Computed values

We ran transition-state theory on HSE06-D3(BJ)//r²SCAN+rVV10 on the etch step (*Ge)2(*GeCl)GeCl + MeOH(g) → (*Ge)2(*GeCl)Ge(OCH3) + HCl(g) (MeOH replacing Cl) on germanium (100) surface in the 2×1 reconstruction with one chlorine atom at each end of every dimer (1.28 nm² cell) (remark: r2SCAN+rVV10 missed its lab check on barriers; the products lie above the transition state; the saddle may be that of another motion) and found that its log10 of the rate of passage through the TS in s⁻¹ per free site from the gas-phase reactant at 1 Torr and 25 °C is -5.2, its log10 of the rate of passage through the TS in s⁻¹ per free site from the gas-phase reactant at 1 Torr and 250 °C is -2.5, its log10 of the rate of passage through the TS in s⁻¹ per free site from the gas-phase reactant at 1 Torr and 600 °C is -0.9, its log₁₀ of the surface reaction rate constant k (s⁻¹) from the adsorbed state at 25 °C is 1.9, its log₁₀ of the surface reaction rate constant k (s⁻¹) from the adsorbed state at 250 °C is 6.3 and its log₁₀ of the surface reaction rate constant k (s⁻¹) from the adsorbed state at 600 °C is 8.6.
When the gas-phase reaction B(NEt2)3 → B(NEt2)2 + NEt2 is calculated with ωB97M(2)//PBE0-D3(BJ) (remark: not checked against measurements), the enthalpy of bond dissociation at 298 K is 455.7 kJ mol⁻¹.
We ran LAK on r²SCAN geometries on an O atom (bonded to 3 In and 1 Ga; 3.79 Å from the defect) at interstitial H (charge +1; as a hydroxyl; nearest metals In at 2.7 Å, In at 2.7 Å, In at 2.8 Å, In at 3.0 Å and In at 3.1 Å) in amorphous multicomponent oxide with In, Ga and Zn cations in a mole ratio of 4:1:1 (remark: such values missed their lab check; a learned potential made the glass; the structure isn't a minimum in HSE06; includes a lasting rearrangement of the glass) and found that its ¹⁷O C_Q is -2.18 MHz.
When a 5-atom Ag cluster on TiN(111) terminated by a complete NH layer at the positions of the next N layer (lowest heaped or upright form) is calculated with r²SCAN+rVV10 (remark: an idealized termination), the shortest Ag-Ag internuclear distance in the cluster is 2.60 Å, the d_min to surface H is 2.31 Å, the net Bader charge of the cluster is 0.44 e, the cluster net spin magnetic moment from Hirshfeld analysis is 0.0 μ_B and the metal–support adhesion energy of the whole cluster, with the free cluster held in its adsorbed shape (positive if bound) is 2.21 eV.